Q: What does r²SCAN give for amorphous Fe42Co31Mo15Ta12 (remark: a learned potential made the glass; some cells are partly ordered)?
A: The density ρ is 10.0 g/cc.

Q: What does a learned potential give for amorphous Si70Ta30 oxynitride with 19% N?
A: The density ρ is 3.941 g/cc, the number density of atoms is 67.271 atoms/nm³ and the ⟨CN_cation⟩ is 4.284.

Q: What does r2SCAN+rVV10 give for non-crystalline SiO₂–CaO–Na₂O–MgO (70.5 mol% SiO₂, 10.4 mol% CaO, 13.2 mol% Na₂O, 5.9 mol% MgO) (remark: a learned potential made the glass)?
A: The density ρ is 2.46 g/cc.

Task: estimate the r2SCAN+rVV10 result for non-crystalline SiZrOxNy (Si:Zr = 89:11, O:N = 24:76) (remark: a learned potential made the glass).
Answer: density ρ 3.30 g/cc

Task: estimate the r2SCAN+rVV10 result for non-crystalline Si₀.₃₇Hf₀.₃₄Al₀.₂₉O₁.₈₅₅ (remark: a learned potential made the glass).
Answer: density ρ 4.941 g/cc, Young's modulus 102.486 GPa, ⟨CN_cation⟩ 4.829, mean bond length ⟨d⟩ 1.877 angstrom and ΔE_f -3.262 eV/atom

Task: estimate the a learned potential result for non-crystalline Ga₀.₁₃Ge₀.₁₁Te₀.₇₆.
Answer: density ρ 5.392 g/cc, number density of atoms 28.479 atoms/nm³ and average coordination number 2.683

Q: What does r2SCAN+rVV10 give for amorphous Sn60Ga21Al19 oxide (remark: a learned potential made the glass)?
A: The density ρ is 5.89 g/cc.

Task: estimate the r2SCAN+rVV10 result for non-crystalline Al₀.₉₃Hf₀.₀₇O₁.₅₃₅ (remark: a learned potential made the glass).
Answer: density ρ 3.78 g/cc

Task: estimate the r2SCAN+rVV10 result for non-crystalline Si₀.₄₉B₀.₃₆Ti₀.₁₅O₁.₈₂ (remark: a learned potential made the glass).
Answer: density ρ 2.275 g/cc, Young's modulus 48.580 GPa, ⟨CN_cation⟩ 3.725, mean bond length ⟨d⟩ 1.582 angstrom and ΔE_f -2.859 eV/atom

Task: estimate the r2SCAN+rVV10 result for non-crystalline Hf₀.₆₇Si₀.₂₅La₀.₀₈O₁.₉₆ (remark: a learned potential made the glass).
Answer: density ρ 7.326 g/cc, Young's modulus 115.088 GPa, ⟨CN_cation⟩ 5.778, mean bond length ⟨d⟩ 2.058 angstrom and ΔE_f -3.523 eV/atom

Q: What does a learned potential give for non-crystalline SiAlOxNy (Si:Al = 80:20, O:N = 68:32)?
A: The density ρ is 2.622 g/cc, the number density of atoms is 78.539 atoms/nm³ and the ⟨CN_cation⟩ is 4.019.

Task: estimate the r2SCAN+rVV10 result for non-crystalline Ta₀.₅₂Sc₀.₂₆Hf₀.₁₇Si₀.₀₅O₂.₁₃ (remark: a learned potential made the glass).
Answer: density ρ 7.15 g/cc

Task: estimate the r2SCAN+rVV10 result for non-crystalline In₀.₇₃Ga₀.₂₇Ox (remark: a learned potential made the glass).
Answer: density ρ 6.43 g/cc

Task: estimate the r²SCAN result for amorphous Fe68B21Co11 (remark: a learned potential made the glass).
Answer: density ρ 7.441 g/cc, average coordination number 12.14, mean bond length ⟨d⟩ 2.460 angstrom and ΔE_f 0.017 eV/atom

Q: What does r2SCAN+rVV10 give for amorphous Sn64In17Si10W9 oxide (remark: a learned potential made the glass)?
A: The density ρ is 6.33 g/cc.

Task: estimate the r²SCAN result for a-Co₀.₅₅Hf₀.₁₈Sc₀.₀₅B₀.₂₂ (remark: a learned potential made the glass).
Answer: density ρ 9.71 g/cc

Q: What does r2SCAN+rVV10 give for non-crystalline Ga₀.₅₉Sn₀.₄₁O₁.₇₀₅ (remark: a learned potential made the glass)?
A: The density ρ is 5.949 g/cc, the Young's modulus is 127.641 GPa, the ⟨CN_cation⟩ is 5.166, the mean bond length ⟨d⟩ is 1.976 angstrom and the ΔE_f is -1.889 eV/atom.

Task: estimate the r2SCAN+rVV10 result for amorphous Sb50Ge13Te20Se17 (remark: a learned potential made the glass).
Answer: density ρ 5.781 g/cc, Young's modulus 27.792 GPa, average coordination number 2.893, mean bond length ⟨d⟩ 2.772 angstrom and ΔE_f 0.016 eV/atom

Q: What does r2SCAN+rVV10 give for amorphous As39Se55S6 (remark: a learned potential made the glass)?
A: The density ρ is 4.295 g/cc, the Young's modulus is 15.107 GPa, the average coordination number is 2.403, the mean bond length ⟨d⟩ is 2.412 angstrom and the ΔE_f is -0.039 eV/atom.

Q: What does r2SCAN+rVV10 give for amorphous Si65P15Ca10Y10 oxide (remark: a learned potential made the glass)?
A: The density ρ is 2.638 g/cc, the Young's modulus is 63.658 GPa, the ⟨CN_cation⟩ is 4.361, the mean bond length ⟨d⟩ is 1.802 angstrom and the ΔE_f is -2.999 eV/atom.

Q: What does r2SCAN+rVV10 give for non-crystalline Sn₀.₄₃In₀.₃₃Ga₀.₂₄O₁.₇₁ (remark: a learned potential made the glass)?
A: The density ρ is 6.44 g/cc.

Q: What does r2SCAN+rVV10 give for non-crystalline Hf₀.₅₄Zr₀.₂₇Y₀.₁Si₀.₀₉O₁.₉₅ (remark: a learned potential made the glass)?
A: The density ρ is 7.35 g/cc.

Q: What does r2SCAN+rVV10 give for non-crystalline SiAlMgBOxNy (Si:Al:Mg:B = 69:13:10:8, O:N = 93:7) (remark: a learned potential made the glass)?
A: The density ρ is 2.436 g/cc, the Young's modulus is 82.612 GPa, the ⟨CN_cation⟩ is 4.005, the mean bond length ⟨d⟩ is 1.686 angstrom and the ΔE_f is -2.804 eV/atom.

Q: What does r2SCAN+rVV10 give for amorphous Sn74Zn17Ge9 oxide (remark: a learned potential made the glass)?
A: The density ρ is 6.253 g/cc, the Young's modulus is 105.370 GPa, the ⟨CN_cation⟩ is 5.583, the mean bond length ⟨d⟩ is 2.042 angstrom and the ΔE_f is -1.710 eV/atom.